First-principles data

* tetragonal NaK₂SbO₄ in I-4, (100) facet, d_slab = 6.1 Å: DFT-HSE06 calculated band gap 4.50 eV
* orthorhombic silver cadmium bromide (Ag₂CdBr₄) in Fmm2: M06 calculated band gap 3.44 eV
* trigonal zirconium tantalum carbide (Zr₇TaC₄) in P3m1: r2SCAN+SOC calculated band gap 0.00 eV
* Pd6Cu5Ge in Cmmm, (010) surface, 6.3 Å film: DFT-HSE06 calculated band gap 0.00 eV
* monoclinic lanthanum rhodium iron silicide (La₂RhFeSi₄) in Pm: SG4 calculated band gap 0.00 eV
* orthorhombic ScZr₅Rh₆ intermetallic in Cmmm: mBEEF calculated band gap 0.00 eV
* tetragonal ytterbium iron germanide (YbFe₄Ge₂) in P4₂/mnm: PBEsol+SOC (remark: 4f levels left out) calculated band gap 0.00 eV
* cubic ZrAu₂Ga intermetallic in Fm-3m, (110) facet, d_slab = 9.3 Å: DFT-HSE06 calculated band gap 0.00 eV
* NaLiTe in P4/nmm, (100) surface, 13.4 Å film: DFT-r2SCAN calculated band gap 2.58 eV
* rhombohedral rubidium cadmium tin chloride (Rb₂CdSnCl₆) in R-3: DFT-HSE06 calculated band gap 2.98 eV
* orthorhombic strontium palladium phosphide (Sr₃PdP₄) in Immm, (100) facet, d_slab = 11.5 Å: DFT-HSE06 calculated band gap 0.00 eV
* trigonal Nb₂W₄Mo₃ intermetallic in P-3m1: DFT-PBEsol calculated band gap 0.00 eV
* tetragonal potassium cadmium tin sulfide (K₂CdSnS₄) in I-42m: DFT-HSE06 calculated band gap 3.30 eV [expt.: K2CdSnS4 (monoclinic): band gap 2.2 eV]
* Ti4SnC2Se in P-6m2, (11-20) surface, 8.0 Å film: DFT-HSE06 calculated band gap 0.00 eV
* YInV2O8 in I-4m2, (100) surface, 7.0 Å film: DFT-PBEsol calculated band gap 2.58 eV
* monoclinic sodium gold selenide (NaAuSe₂) in P2₁/c, (100) facet, d_slab = 13.6 Å: HSE12s+SOC calculated band gap 1.52 eV
* trigonal Y₃AuZn₂ intermetallic in P-3m1, (11-20) facet, d_slab = 12.5 Å: HSE12 calculated band gap 0.00 eV
* tetragonal sodium gallium telluride (NaGaTe₂) in I-42d: r2SCAN0 calculated band gap 3.28 eV
* tetragonal Mg₂Mo₄NiRh₅ intermetallic in I4/mmm: DFT-r2SCAN calculated band gap 0.00 eV
* tetragonal Cs₂Ga₃ intermetallic in I4/mmm: DFT-HSE06 calculated band gap 0.17 eV
* TiTaNb2C3 in R3m, (11-20) surface, 6.2 Å film: DFT-r2SCAN calculated band gap 0.00 eV
* rhombohedral ZnCd₄SSe₄ in R3m: HISS calculated band gap 1.95 eV
* rhombohedral YNi₄ZnSn₂ intermetallic in R-3m: DFT (LDA) calculated band gap 0.00 eV
* orthorhombic magnesium cadmium zinc telluride (MgCdZnTe₃) in Imm2, (010) facet, d_slab = 8.9 Å: DFT-HSE06 calculated band gap 2.63 eV